Simulation summary

## clean Ru(0001) surface, reaction C2H5S* → C2H5* + S* at a full inhibitor layer of ethanethiol (bound by EtSH → C2H5S* + ½ H2; 6.3 per nm²), surface cell area 1.57 nm²
optB88-vdW//r²SCAN+rVV10 results
remark: r2SCAN+rVV10 missed its lab check on layers' densities and losses; the products may lie far above their lowest places
reaction energy with products adsorbed: 0.02 eV

## single Cu adatom on Cu(111) with a 3:1 Cu:Ti mixed surface layer
transition-state theory on RPBE with r²SCAN+rVV10's prefactor results
remark: not checked against measurements; the added element's arrangement is assumed
hopping rate per path in the easiest direction at 25 °C: 1.7e+07 s⁻¹
hopping rate per path in the easiest direction at 100 °C: 1.9e+08 s⁻¹
hopping rate per path in the easiest direction at 250 °C: 2.9e+09 s⁻¹
hopping rate per path in the easiest direction at 400 °C: 1.3e+10 s⁻¹

## Mo(110) with one threefold-site O atom per two top-layer Mo atoms (2×1 periodicity), C atom (bonded to 3 H and Si; one of 3 alike) of intact adsorbed SiMe3Cl, θ = 0.89 nm⁻²
RPBE ΔSCF on r²SCAN+rVV10 geometries results
remark: its lab check passed, but had no case like this; at best metastable, as a reacted form is lower; the hole is probably overscreened in this small cell
binding energy of the C 1s photoemission line (zero at the Fermi level, calibrated using one measured line): 284.48 eV

## InGaZnO4 (P2/m), vacancy of Zn next to interstitial H, Ga and Zn ordered in rows, charge 0, spin 1/2, about C1 symmetry, nucleus: O with 2 Ga at 1.86 to 2.11 Å and 2 Zn at 2.03 Å, 2.69 Å from the atom with the most spin
r²SCAN on HSE06 geometries results
remark: this charge is never the stable one
¹⁷O quadrupolar coupling constant CQ: -2.60 MHz
Voronoi spin population of the atom: 0.040 electrons

## clean Ir(111) surface, C atom (bonded to H and 2 C, and to Ir of the surface; one of 2 alike) of intact adsorbed MgCp2, θ = 0.98 nm⁻²
r²SCAN on r²SCAN+rVV10 geometries results
remark: partly dissociated, with a bond stretched by over 18%
ground-state partial charge on C from Bader analysis: -0.18 e
net Bader charge of the core-ionized carbon atom, core-hole charge included: -1.15 e
core-hole-induced increase in the adsorbate's Bader electron count (overestimates CT): 0.71

## gas-phase reaction e + GeF2Cl2 → GeF2Cl + Cl⁺ + 2e
CCSD(T)//ωB97X-D3(BJ) results
remark: not checked against measurements
thermochemical threshold Eth(0 K): 16.90 eV

## amorphous In-Zn oxide (In:Zn = 1:2), Zn atom (bonded to 4 O; 3.98 Å from the defect) (the lower in coupling of 2 such) at interstitial H (charge +1; as a hydroxyl; nearest metals Zn at 2.3 Å, In at 2.6 Å, In at 2.8 Å, In at 2.9 Å and Zn at 3.2 Å)
HSE06 on r²SCAN geometries results
remark: such values missed their lab check; a learned potential made the glass; the sign means little, as η is near 1
zinc-67 quadrupolar coupling C_Q: 22.0 MHz

## otherwise H-terminated Si(111), gain peak (mostly the scissor of PH2 bonded to Si) in the infrared difference spectrum (after less before, reacting groups only, field normal to the surface, 20 cm-1 line width) of the step PH3(g) → PH2* + H* (at two neighbouring top atoms (bare Si and bare Si)), 1.2 nm² surface cell
r²SCAN+rVV10 results
remark: not checked against measurements; this method's intensities are noisy on Si and Ge, and weak ones by twofold or more; the product may have lower forms
increase in infrared intensity per cell (equivalent single line of the same height): 2.8 km/mol

## SrCd2 (Imma), r2SCAN structure, axes a < b < c
LAK + Boltzmann transport with a constant relaxation time results
remark: the same calculation in r2SCAN missed its lab check on Hall coefficients for a constant mean free path
ordinary low-field Hall coefficient RH for B ∥ a at 295 K (negative for electrons): -2.74 ×10⁻¹⁰ m³/C
ordinary Hall coefficient for B ∥ b and ωcτ ≪ 1 at 295 K (RH < 0 for electrons): 6.18 ×10⁻¹⁰ m³/C
ordinary Hall resistivity per unit field ρH/B at 295 K for weak B along c (negative for electron-like conduction): 2.54 ×10⁻¹⁰ m³/C
low-field ordinary Hall constant at 295 K, averaged over field directions (positive if hole-like): 2.00 ×10⁻¹⁰ m³/C

## FeSi-type RuSi (P213), interstitial Fe
r2SCAN results
shortest Fe–Si bond length, q = +2: 2.05 Å
shortest Fe–Si bond length, q = +1: 2.05 Å
shortest Fe–Si bond length, q = -1: 2.06 Å
shortest Fe–Si bond length, q = -2: 2.06 Å

## gas-phase reaction InH2Br → InH + HBr
ωB97M(2)//PBE0-D3(BJ) results
remark: not checked against measurements
ΔH_rxn at 298 K: 144.6 kJ mol⁻¹

## surface decomposition of AlH2F* to AlHF* + H* on the Al termination of RuAl(100)
harmonic transition-state theory on optB88-vdW//rev-vdW-DF2 results
remark: the same calculation in rev-vdW-DF2 missed its lab check on barriers
decadic logarithm of the forward rate coefficient in s⁻¹ at 200 °C: 2.9
decadic logarithm of the forward rate coefficient in s⁻¹ at 300 °C: 4.8
decadic logarithm of the forward rate coefficient in s⁻¹ at 400 °C: 6.1
300 °C reverse rate constant per site at unit coverages, log10(k/s⁻¹): 8.5
log₁₀ of the surface reaction probability per collision from the gas phase at 300 °C: 0.0

## aqueous cleavage of the Si-O bond of Si-OH at a corner of the cage Si4O6, whose other corners bear H (a cluster model of SiO2) by HF with H3O⁺, with 3 extra water molecules treated explicitly, 1 mol L⁻¹ preassembled etchant, via an associative pathway
ωB97M-V/SMD//B3LYP-D4 results
remark: this method missed its lab check
electronic energy of the post-reaction complex with respect to the separated reactants: -42.7 kJ mol⁻¹

## amorphous 1:3:2 indium-gallium-zinc oxide, O atom (bonded to 2 Ga and 1 Zn at 1.84 to 1.97 Å), pristine, quenched model 2
r²SCAN with semicore states results
remark: such values missed their lab check; a learned potential made the glass
¹⁷O quadrupole coupling C_Q (eQV_zz/h): 5.73 MHz

## tetragonal P42/nmc phase of ZrO2 with 4.69% of the O sublattice left vacant without charge compensation, Zr32O61 periodic cell, no epitaxial constraint, relaxed lattice
r²SCAN+rVV10 results
Zr effective coordination number: 6.5
average bond length of Zr: 2.157 Å
O effective coordination number: 3.4
average bond length of O: 2.156 Å

## dissociative electron capture by gaseous CClI2 to give CClI⁻ and atomic iodine
PBE0-D3(BJ)//ωB97X-D3(BJ) results
remark: not checked against measurements
thermochemical threshold Eth(0 K): -0.05 eV

## SiHCl2 on Br-covered, Si-terminated TiSi2(111) (C54 phase, Br coverage 8.8 nm⁻²), supercell area of 1.36 nm²
optB88-vdW//rev-vdW-DF2 results
remark: the same calculation in rev-vdW-DF2 missed its lab check on clean surfaces; the surface itself rearranges; the layer rearranges into a higher form than its reference, and a lower one may exist; an adsorbed state may be short-lived; the layer has a lower arrangement that the search missed; the search may have missed a lower arrangement of the layer; may include a further rebuilding of the surface; the layer is metastable
formation energy taking HCl(g), SiH4(g) and H2(g) as reference states: -1.38 eV
E_ads − E_ads(clean surface), positive if weaker: 0.96 eV

## amorphous 1:1:2 indium-gallium-zinc oxide, Ga atom (neighbours O at 1.82, 1.86 and 1.86 Å; nearest metal Zn at 2.88 Å; 1.59 Å from the defect) with the most spin in its sphere at an O vacancy (charge +1; the missing O was bonded to 1 Ga and 3 Zn; nearest metals Ga at 1.6 Å, Zn at 2.0 Å, Zn at 2.1 Å, Zn at 2.3 Å and Zn at 3.3 Å)
HSE06 on r²SCAN geometries results
remark: a learned potential made the glass; this form is never the stable one in HSE06
s-orbital spin population in the atom's PAW sphere: 0.066 electrons
np↑ − np↓ within the atomic PAW sphere: 0.095 electrons
d contribution to the atomic spin moment inside the PAW sphere: 0.013 electrons

## polar o-Hf0.5Zr0.5O2 with 6.25% of the cations replaced by Y and 1.56% of the O sites left vacant as compensation, (001) film, -3% epitaxial strain, one Hf15Zr15Y2O63 SQS supercell
LDA results
remark: not checked against measurements
orientationally averaged static dielectric constant, clamped cell: 21.8
low-frequency dielectric constant along the growth direction at constant strain: 24.9
one third of the trace of the optical dielectric tensor: 5.27
κ along the long axis a (static, fixed strain): 18.3
clamped static relative permittivity along b: 22.1
low-frequency dielectric constant along [001], the polar axis, at constant strain: 24.9

## decomposition of surface-bound Nb(CH3NCH2) to Nb* and CH3NCH2* on Si-terminated NbSi2 (10-12)
r²SCAN+rVV10//rev-vdW-DF2 results
remark: this method puts whole depositions too far uphill; the surface itself rearranges
energy of reaction with all species adsorbed separately: 0.09 eV

## amorphous HfO2 with 6.7 OH per nm², H2O adsorbed on a full inhibitor layer of ethanethiol (bound by EtSH + OH* → C2H5S* + H2O; 3.3 per nm²), 1.19 nm² cell
rev-vdW-DF2//r²SCAN+rVV10 results
remark: r2SCAN+rVV10 missed its lab check on layers' densities and losses; one patch of a glass that a learned potential made; the reference surface relaxed to a lower form
molecular adsorption energy (negative if bound): -0.59 eV

## alpha-aluminium oxide, (C_Al + C_Al) complex, lowest-energy configuration for each charge state
HSEsol results
remark: not checked against measurements
(+3/+2) thermodynamic transition level above the valence band edge: 0.21 eV
pressure coefficient of the (+3/+2) charge transition level with respect to the valence band edge: -15 meV/GPa
shift per unit pressure of the (+3/+2) trap depth measured from the conduction band edge, EC − ET: 64 meV/GPa

## 3C-carborundum (F-43m)
optB88-vdW//rev-vdW-DF2 results
remark: not checked against measurements
ΔfG at T = 200 °C within the harmonic approximation: -0.241 eV atom⁻¹
ΔfG at T = 300 °C within the harmonic approximation: -0.237 eV atom⁻¹
ΔfG at T = 400 °C within the harmonic approximation: -0.233 eV atom⁻¹

## zinc(II) oxide, N_O, q = -1
PBEsol results
radial distance R of the 4 nearest Zn atoms from N: 1.90 Å
force constant k of the N–Zn stretch (4 nearest Zn atoms): 10.3 eV/Å²

## the gas-phase dissociative ionization e⁻ + BCl3(SMe2) → BCl3 + Me2S⁺ + 2 e⁻
ωB97M-V//ωB97X-D3(BJ) results
remark: not checked against measurements
thermochemical threshold Eth(0 K): 9.22 eV

## the gas-phase ligand exchange Al(CH3CH(CH3)O)(CH3)2 + SiH3N(CH3)2 → Al(N(CH3)2)(CH3)2 + SiH3OCH(CH3)2
ωB97X-D3(BJ) results
298 K reaction entropy at 1 bar: -16.1 J/(mol K)
ZPE correction to ΔH_rxn: 1.2 kJ mol⁻¹

## gaseous CrO2I2, name: diiododioxochromium
ωB97M-V//ωB97X-D3(BJ) results
remark: not checked against measurements; unsure, as CCSD(T) disagrees; the double hybrid and the other functionals disagree; probably a little low, as the bonds to iodine come out too short
E(neutral) − E(anion) with both at the neutral equilibrium geometry: 3.88 eV
vertical detachment energy of the anion: 4.55 eV

## CHCHCHCHC adsorbed on Si-terminated TiSi(210) (axes b < c < a)
r²SCAN+rVV10//rev-vdW-DF2 results
remark: the same calculation in rev-vdW-DF2 missed its lab check
formation energy w.r.t. CH4(g) + H2(g): 5.89 eV

## amorphous Ga-Zn-O with Ga:Zn = 1:1, O atom (bonded to 2 Ga and 1 Zn; 2.84 Å from the defect) at an O vacancy (charge 0; the missing O was bonded to 3 Ga; nearest metals Ga at 1.5 Å, Ga at 1.7 Å, Ga at 2.7 Å, Zn at 3.1 Å and Zn at 3.2 Å)
HSE06 on r²SCAN geometries results
remark: such values missed their lab check; a learned potential made the glass
¹⁷O quadrupole coupling C_Q (eQV_zz/h): 5.87 MHz

## H-free a-SiO_xC_y with 9 at.% C (cell composition Si42C10O64), reaction Si-O + H2 → Si-H + H-O of one molecule with one Si-O bond, lowest among the bonds of this kind examined
r²SCAN on r²SCAN+rVV10 geometries results
remark: barely checked against measurements; the glass is a bond-switching model; probably about 0.2 eV too low, to judge by coupled cluster on molecules
transition state energy ETS (referenced to the free gas and pristine glass): 1.54 eV

## one Pt atom on unsupported monolayer h-BN with a di-vacancy defect
HSE06+rVV10 on r²SCAN+rVV10 geometries results
remark: the same calculation in r2SCAN+rVV10 missed its lab check
binding energy at the global-minimum site with respect to the free atom, positive if bound: 8.25 eV
ETS (through-sheet penetration, free atom = 0): -7.95 eV
most favorable site energy, adatom on the perfect sheet as reference: -6.69 eV
transition-state energy for passing through the sheet, relative to an adatom on the pristine sheet: -6.40 eV

## amorphous 1:3:6 indium-gallium-zinc oxide, Zn atom (neighbours O at 1.90, 1.94 and 2.08 Å; H at 1.72 Å; nearest metal In at 2.84 Å; 1.72 Å from the defect) at an O vacancy holding two H (charge 0; as two H on metals; the missing O was bonded to 1 In, 1 Ga and 1 Zn; nearest metals Ga at 2.2 Å, Zn at 2.2 Å, In at 2.3 Å, Zn at 3.3 Å and Zn at 3.5 Å)
LAK ΔSCF on r²SCAN geometries results
remark: not checked against measurements; a learned potential made the glass
XPS chemical shift ΔEb of the Zn 2p level relative to its mean in the defect-free film: 0.16 eV